Simulation summary

With HSE06, we obtain for MgCd₂S₃ in Imm2, #44 a calculated electronic band gap of 2.82 eV.
Calculations on Bi2AsS2 in C2/m with r2SCAN+rVV10 yield a mean atomic volume of 25.7 Å3/atom.
With HSE06, we obtain for Bi₂Mg₄O₉ in P-3c1, #165 a calculated E_g^dir of 2.85 eV.
Calculations on the (001) surface of Sr3Al2Ge2 in Immm with r²SCAN yield an electron work function of 1.82 eV.